First-principles data

Within DFT (r2SCAN), monoclinic (P21/c) HfO2 with Mg on 3.12% of the cation sites, compensating vacancies on 1.56% of the O sites and uncompensated vacancies on 1.56% of the O sites (stress-free, one quasi-random Hf31MgO62 cell) (remark: not checked against measurements) is found to have a mean static permittivity (at fixed strain) of 17.4, a mean optical permittivity of 4.63, a lowest principal static permittivity (at fixed strain) of 14.6, a middle principal static permittivity (at fixed strain) of 18.1 and a highest principal static permittivity (at fixed strain) of 19.6. Within DD-PBE0 on HSE06 geometries, Ti on Hf's site next to interstitial Li in monoclinic HfO2 (space group P21/c) (charge -1, spin 1, about C1 symmetry, nucleus: O with 2 Hf at 2.00 to 2.02 Å and 1 Ti at 2.09 Å, 2.09 Å from the atom with the most spin) is found to have an isotropic ¹⁷O hyperfine coupling a of 1.45 MHz, an axial ¹⁷O hyperfine coupling b (A∥ = a + 2b) of -0.75 MHz, a quadrupole coupling eQVzz/h of ¹⁷O of -0.66 MHz and a net spin on the atom (in its Voronoi cell) of 0.022 electrons. the gas-phase dissociation LaH(NEtMe)2 → La(NEtMe)2 + H was studied in r2SCAN-D4//ωB97X-D3(BJ) (remark: not checked against measurements), where its bond dissociation energy at 0 K equals 2.85 eV. the reaction MoO2I2(g) + Si2Cl6(g) → MoO2(SiCl3)I(g) + SiCl3I(g) was studied in ωB97X-D3(BJ), where its Mo-I distance (reacting bond in the first reactant) equals 2.57 Å, its Mo-I Mayer bond order (reacting bond in the first reactant) equals 1.12, its Hirshfeld charge on the Mo in the first reactant equals 0.75 e, its Si-Si distance (reacting bond in the second reactant) equals 2.31 Å, its Si-Si Mayer bond order (reacting bond in the second reactant) equals 0.90 and its Hirshfeld charge on the Si at the reaction site in the second reactant equals 0.24 e. Within LAK on r2SCAN geometries, a Zn atom (neighbours O at 1.88 and 1.95 Å; H at 1.75 Å; nearest metal Ga at 2.83 Å; 1.74 Å from the defect) at an O vacancy holding one H (charge 0; as H on metal; the missing O was bonded to 2 In, 1 Ga and 1 Zn; nearest metals Zn at 1.7 Å, Ga at 1.9 Å, In at 2.3 Å, In at 2.6 Å and In at 3.9 Å) in amorphous InGaZnO4 of low density (5.24 g/cm³) (remark: not checked against measurements; a learned potential made the glass; the isotropic part lacks core polarization; this form is never the stable one in HSE06) is found to have an isotropic ⁶⁷Zn hyperfine coupling of 100 MHz, a principal ⁶⁷Zn hyperfine value (smallest in size) of 90.0 MHz, a principal ⁶⁷Zn hyperfine value (middle in size) of 91.0 MHz and a principal ⁶⁷Zn hyperfine value (largest in size) of 119 MHz. Within DFT-PBEsol, diffusion of Cl along the (11-21)[1-100] symmetric tilt GB in hcp Ru (remark: the same calculation in r2SCAN missed its lab check) is found to have an energy of the substitutional Cl above the most stable state of Cl there of 0.00 eV, an energy of the pair of substitutional Cl and a vacancy on Ru sites above the most stable state of Cl there of 0.99 eV and an energy of the Cl interstitial or interstitialcy above the most stable state of Cl there of 2.83 eV. gaseous PdMe2(PMe3) (name: dimethyl(trimethylphosphine)palladium) was studied in ωB97X-D3(BJ), where its Hirshfeld charge on the Pd atom equals 0.40 e, its least positive Hirshfeld charge on one methyl ligand equals -0.32 e, its most positive Hirshfeld charge on one methyl ligand equals -0.19 e and its Hirshfeld charge on the trimethylphosphine ligand equals 0.10 e. Palladium replacing gallium in beta-Ga2O3 (octahedral Ga site, charge +1, no free-carrier scattering, 1e20 defects/cm³, averaged over directions) was studied in PBEsol (partly with r2SCAN force constants) + T-matrix and Boltzmann transport (remark: the same calculation in r2SCAN missed its lab check on dopants that give free carriers; the defect's scattering is probably a little low), where its lattice thermal conductivity at 300 K (free paths limited by boundaries to 20 nm) equals 5.52 W/(m K), its lattice thermal conductivity at 300 K (free paths limited by boundaries to 100 nm) equals 8.91 W/(m K) and its lattice thermal conductivity at 300 K (free paths limited by boundaries to 1000 nm) equals 13.4 W/(m K). Ag interstitial in a-HfO2 (charge +1, Fermi level at mid-gap, mean over cells' lowest sites) was studied in r2SCAN+rVV10 on r2SCAN geometries (remark: not checked against measurements; a learned potential made the glass; the glass settled further in some cells), where its solution energy (against bulk Ag) equals 1.08 eV and its solution energy (against a free Ag atom) equals -2.09 eV. Within optB88-vdW//rev-vdW-DF2, cleavage of SiH2I2* into SiHI2* + H* on a CoSi2(111) slab terminated by Si and pre-covered by 0.7 iPr-dad per nm² (1.49 nm² cell, iPr-dad: 1,4-diisopropyl-1,4-diazabutadiene) (remark: the same calculation in rev-vdW-DF2 missed its lab check on clean surfaces' barriers; the saddle is mainly another motion than the bond's breaking; the clean surface's cell may differ in width; the clean surface's value is doubtful) is found to have an energy of the transition state less that on the clean surface, both relative to the gas of -0.12 eV. Within DFT (r2SCAN), the tin interstitial in alpha-quartz GeO2 (in the lowest form on its migration path) (remark: depends on the cell's size; a rival form or path lies close; not checked against measurements) is found to have a relaxation volume (charge +4, Fermi level at the valence band top) of -19.8 Å³ and a relaxation volume (charge +4, Fermi level at the conduction band bottom) of 6.9 Å³. Within rev-vdW-DF2, surface decomposition of CHNH2* to CNH2* + H* on the Al termination of NiAl(100) (remark: this method missed its lab check) is found to have an activation barrier from the adsorbed reactant of 1.39 eV. An In atom (bonded to 6 O at 2.05 to 2.27 Å) in amorphous In-Zn oxide (In:Zn = 1:2) (defect-free, quenched sample 6) was studied in r2SCAN with semicore states (remark: such values missed their lab check, which had only other elements; a learned potential made the glass), where its quadrupole coupling C_Q of ¹¹⁵In equals 174 MHz. Within DFT-PBEsol, BaF2 (space group Fm-3m, no. 225) (fluorite-type structure, in tension along [100], other stresses relaxed) (remark: past the first instability in r2SCAN) is found to have a true tensile stress (at 17.5% tensile strain) of 13.2 GPa, a true tensile stress (at 20% tensile strain) of 15.3 GPa, a true tensile stress (at 22.5% tensile strain) of 17.3 GPa, a true tensile stress (at 25% tensile strain) of 19.3 GPa, a true tensile stress (at 27.5% tensile strain) of 21.2 GPa and a true tensile stress (at 30% tensile strain) of 22.9 GPa. Within r2SCAN molecular dynamics, the Ga primary knock-on atom (PKA) in GaSb (space group F-43m, no. 216) (bonded to 4 Sb, 144-atom cell at 0 K, kicked about 3° off [-1-1-1], 68° from pointing at a bonded neighbour, on a line that passes 2.3 Å from the Sb atom 4.5 Å ahead, one trajectory after a recoil of 6.31 eV) is found to have a potential energy over the perfect crystal's (at 58.81 fs) of 2.99 eV, a potential energy over the perfect crystal's (at 88.66 fs) of 4.18 eV, a potential energy over the perfect crystal's (at 132.8 fs) of 5.04 eV, a potential energy over the perfect crystal's (at 192.8 fs) of 5.14 eV, a potential energy over the perfect crystal's (at 290.3 fs) of 5.32 eV and a potential energy over the perfect crystal's (at 440.3 fs) of 4.71 eV. A defect pair of hafnium replacing silicon and the sodium interstitial in low quartz (SiO2) (net spin 1 μB at charge 0 and 0 μB at charge -1) was studied in DD-r2SCAN (remark: one charge is never the lowest (negative U)), where its mass-weighted displacement ΔQ between the charge states (0/-1) equals 16.44 amu^½ Å and its largest displacement of an atom between the charge states (0/-1) equals 1.52 Å.